r2SCAN+SOC gives MgPt5 [No. 65] (uniaxial [100] strain of -0.75%) a N(E) within ~0.2 eV of EF of 0.771 states/eV per atom.

HSEsol+SOC gives elemental ruthenium (Ru) [No. 63] a N(E) within ~0.4 eV of EF of 0.617 states/eV per atom.

r2SCAN gives La3In2Ga [P-3m1] a volume per atom of 29.6 Å³/atom.

PET-OMAD-S (machine-learned potential) gives LiIn2SbTe2 [No. 119] an elastic stiffness coefficient c44 of 15.95 GPa, a VRH Poisson's ratio of 0.288, a polycrystalline longitudinal elastic wave velocity vl of 3.013 km s⁻¹, a polycrystalline transverse sound velocity of 1.643 km s⁻¹ and a θD from elastic constants of 169.9 K.

r2SCAN predicts that HfMoSn2S8 [No. 12] ((010) in-plane biaxial strain of +1.5%, no out-of-plane cell relaxation) has a N(E) within ~0.4 eV of EF of 0.434 states/eV per atom, an elastic strain energy of 3.309 meV atom⁻¹ and an avg. in-plane stress (+ = tension) of 1.521 GPa.

PET-OMat-S+D3(BJ) (machine-learned potential) predicts that ordered Ga0.2In0.8N [No. 44] (remark: without LO-TO splitting) has a highest Γ-point phonon frequency of 608 cm^-1.

r2SCAN gives KBiTe2 [No. 160] (under 3 GPa pressure) a lattice parameter a of 4.411 Å, a unit cell dimension c of 24.43 Å, a density ρ of 6.089 g/cc, a nearest-neighbor distance averaged over all atoms of 3.185 Å and an average nearest-neighbor distance at the 6-coordinate Te site of 3.266 Å.

HSE06+D3(BJ) gives sulfur(IV) oxide (SO2) [No. 19] (under 4 GPa pressure) a calculated band-gap energy of 3.71 eV.

r2SCAN gives Mg4Se7O [No. 146] a directionally averaged hole effective mass (harmonic mean) of 0.760 m0, a polycrystalline shear modulus in the Voigt-Reuss-Hill approximation of 24.56 GPa, a Hill-averaged Young's modulus of 64.10 GPa, a maximum phonon frequency at Γ (simulation cell) of 496.1 cm^-1, an E_mix (ref. MgO2 and MgSe2, both Pa-3) of 53.73 meV atom⁻¹ and a VRH Poisson's ratio of 0.305.

LDA gives Ag2ZnSiS2Se2 [C2] a directionally averaged hole effective mass (harmonic mean) of 0.992 m0.

PBEsol predicts that LaAuCo2 [No. 160] has a net magnetization of 0.62 μB/atom.

PET-MAD-S 1.6 (machine-learned potential) gives V3PtN [Pm-3m] (remark: without LO-TO splitting) a highest Γ-point phonon frequency of 729 cm^-1.

r2SCAN gives BaAg2As2 [No. 123] (remark: without LO-TO splitting) a highest Γ-point phonon frequency of 154 cm^-1.

HSE06 predicts that Rh4Sn3Pb5 [No. 215] (+2.4% strain along the [110] axis, no transverse cell relaxation) has an elastic strain energy of 5.069 meV atom⁻¹ and a tension-positive uniaxial stress of 2.944 GPa.

PBEsol gives PtAl3 [No. 11] a bulk resistivity at room temperature of 20.5 μΩ·cm.

SCAN predicts that InAl3NSb3 [No. 160] has a N(E) within ~0.2 eV of EF of 0.306 states/eV per atom.

PBEsol predicts that Mg3Pb4S7 [No. 166] (uniaxial [0001] strain of +1.5%) has a calculated band-gap energy of 0.00 eV.

PBEsol predicts that Rb2Mg2PAs [No. 99] (remark: without LO-TO splitting) has a highest Γ-point phonon frequency of 313 cm^-1.

HSE06 predicts that Hf3RuCd2 [No. 123] has a calculated band-gap energy of 0.00 eV.

r2SCAN gives dimolybdenum nitride (Mo2N) [No. 59] a N(E) within ~0.4 eV of EF of 0.384 states/eV per atom.

PBEsol predicts that Ga3AlAs2Sb2 [No. 160] (+2% strain along the [1-100] axis, no transverse cell relaxation) (remark: without LO-TO splitting) has a highest Γ-point phonon frequency of 349 cm^-1.

r2SCAN+SOC predicts that LaYCu2 [P4/mmm] has a volume per atom of 22.4 Å³/atom.

HSE06 gives V4GaGe [P4/mmm] a calculated band-gap energy of 0.00 eV.

HSE06 gives infinite-layer SrCuO2 (uniaxial [110] strain of +2.4%) a calculated band-gap energy of 0.00 eV. Experiment gives unstrained SrCuO2 (phase not stated) an optical gap of 1.8 eV.